According to r²SCAN ΔSCF on r²SCAN+rVV10 geometries, an N atom (bonded to 2 C and Zr, and to 2 Mo of the surface) of intact adsorbed Zr(NMe2)4 on Mo(110)-(2×1) with 0.5 ML of O in threefold hollow sites (coverage 0.89 per nm²) (remark: not checked against measurements; partly dissociated, with a bond stretched by over 18%) has a core-level N 1s binding-energy shift (relative to N bonded to 2 C and Zr in gaseous Zr(NMe2)4, after adding the adsorbate-free surface's work function) of 0.71 eV, an initial-state part of the N 1s shift (relative to N bonded to 2 C and Zr in gaseous Zr(NMe2)4, after adding the adsorbate-free surface's work function) of 2.99 eV and a final-state (screening) part of the N 1s shift (relative to N bonded to 2 C and Zr in gaseous Zr(NMe2)4, after adding the adsorbate-free surface's work function) of -2.28 eV.